With r²SCAN, we obtain for CaHgPH in R-3m a shear modulus (Hill average) of 36.98 GPa, a Young's modulus (Hill average) of 91.28 GPa, an elastic constant C11 of 119.0 GPa, an elastic constant C12 of 41.71 GPa and an elastic constant C13 of 29.29 GPa.
With SevenNet-0 (machine-learned potential), we obtain for ScPtCu2 in P4/mmm, #123 (remark: doubtful: it relaxed to a cell whose proportions differ from the given one's by over 8%) a shear modulus (Hill average) of 32.20 GPa, a Young's modulus (Hill average) of 88.04 GPa, an elastic constant C11 of 183.5 GPa, an elastic constant C12 of 120.6 GPa, an elastic constant C13 of 86.19 GPa and an elastic constant C33 of 108.7 GPa.
Calculations on CaLiGe in P63/mmc with GGA-PBEsol yield a shear modulus (Hill average) of 33.13 GPa, a Young's modulus (Hill average) of 78.46 GPa, an elastic constant C11 of 104.1 GPa, an elastic constant C12 of 19.41 GPa, an elastic constant C13 of 18.39 GPa and an elastic constant C33 of 62.26 GPa.
With PET-OMat-S (machine-learned potential), we obtain for Nb2MoAl7Co in Cm, #8 a shear modulus (Hill average) of 70.96 GPa, a Young's modulus (Hill average) of 181.2 GPa, a Poisson's ratio (Hill average) of 0.277, a longitudinal speed of sound in a polycrystal of 6.647 km/s, a transverse speed of sound in a polycrystal of 3.694 km/s and an elastic Debye temperature of 492.6 K.
Calculations on Y2Cd3Si2 in C2/m, #12 (same cell size and shape as Y2Al3Si2) with PET-OMat-S (machine-learned potential) yield a shear modulus (Hill average) of 55.38 GPa, a Young's modulus (Hill average) of 144.4 GPa, a Poisson's ratio (Hill average) of 0.304, a longitudinal speed of sound in a polycrystal of 5.271 km/s, a transverse speed of sound in a polycrystal of 2.799 km/s and an elastic Debye temperature of 347.9 K.
With GGA-PBEsol, we obtain for Lu2MoO6 in I-42m, #121 a shear modulus (Hill average) of 45.75 GPa, a Young's modulus (Hill average) of 123.9 GPa, an elastic constant C11 of 177.2 GPa, an elastic constant C12 of 124.9 GPa and an elastic constant C13 of 111.0 GPa.
With EAM (force field), we obtain for Pt5Ag in P-62m a shear modulus (Hill average) of 60.92 GPa, a Young's modulus (Hill average) of 169.3 GPa, an elastic constant C11 of 377.6 GPa, an elastic constant C12 of 236.3 GPa, an elastic constant C13 of 187.3 GPa and an elastic constant C33 of 343.8 GPa.
With PET-OMAD-S (machine-learned potential), we obtain for VGe2 in Fddd, #70 a shear modulus (Hill average) of 99.64 GPa, a Young's modulus (Hill average) of 241.8 GPa, a Poisson's ratio (Hill average) of 0.213, a longitudinal speed of sound in a polycrystal of 5.987 km/s, a transverse speed of sound in a polycrystal of 3.615 km/s and an elastic Debye temperature of 490.9 K.
With PET-OMat-S (machine-learned potential), we obtain for ZrTi3Si2 in Fmm2 a shear modulus (Hill average) of 88.62 GPa, a Young's modulus (Hill average) of 217.1 GPa, a Poisson's ratio (Hill average) of 0.225, a longitudinal speed of sound in a polycrystal of 7.181 km/s, a transverse speed of sound in a polycrystal of 4.278 km/s and an elastic Debye temperature of 552.4 K.
Calculations on 3R-CaSi2 in R-3m with MACE-MPA-0 (machine-learned potential) yield a shear modulus (Hill average) of 44.88 GPa, a Young's modulus (Hill average) of 111.5 GPa, an elastic constant C11 of 131.2 GPa, an elastic constant C12 of 47.77 GPa, an elastic constant C13 of 30.70 GPa and an elastic constant C33 of 167.2 GPa.
With PET-OMat-S (machine-learned potential), we obtain for antiperovskite Sr3SnO in Pm-3m, #221 a shear modulus (Hill average) of 32.67 GPa, a Young's modulus (Hill average) of 78.15 GPa, an elastic constant C11 of 79.88 GPa, an elastic constant C12 of 24.31 GPa, an elastic constant C44 of 36.41 GPa and a Poisson's ratio (Hill average) of 0.196.
Calculations on TiTaRh5Pt in Pmm2, #25 (same cell size and shape as TiTaCo5Pt) with PET-OMat-S (machine-learned potential) yield a shear modulus (Hill average) of 249.1 GPa, a Young's modulus (Hill average) of 645.1 GPa, a Poisson's ratio (Hill average) of 0.295, a longitudinal speed of sound in a polycrystal of 7.388 km/s, a transverse speed of sound in a polycrystal of 3.983 km/s and an elastic Debye temperature of 571.8 K.
With GGA-PBEsol, we obtain for YIn2BiTe4 in P2/m, #10 (remark: doubtful: differences from other cells or methods may come from unequal k-meshes, smearings or other settings) a shear modulus (Hill average) of 20.04 GPa and a Young's modulus (Hill average) of 50.48 GPa.
With PET-OMat-S (machine-learned potential), we obtain for Sb2GaP3 in Immm a shear modulus (Hill average) of 40.41 GPa, a Young's modulus (Hill average) of 103.4 GPa, a Poisson's ratio (Hill average) of 0.280, a longitudinal speed of sound in a polycrystal of 4.912 km/s, a transverse speed of sound in a polycrystal of 2.717 km/s and an elastic Debye temperature of 329.1 K.
Calculations on Y3ScS4 in Pm-3m, #221 with SevenNet-l3i5 (machine-learned potential) yield a shear modulus (Hill average) of 30.54 GPa, a Young's modulus (Hill average) of 82.83 GPa, a highest zone-centre vibration of the computed cell of 321.0 cm⁻¹, a Poisson's ratio (Hill average) of 0.356, a longitudinal speed of sound in a polycrystal of 5.528 km/s and a transverse speed of sound in a polycrystal of 2.615 km/s.
With PET-MAD-S 1.6 (machine-learned potential), we obtain for AlGeSb in P-3m1 a shear modulus (Hill average) of 27.76 GPa, a Young's modulus (Hill average) of 71.02 GPa, an elastic constant C11 of 92.83 GPa, an elastic constant C12 of 34.84 GPa, an elastic constant C13 of 29.69 GPa and an elastic constant C33 of 109.1 GPa.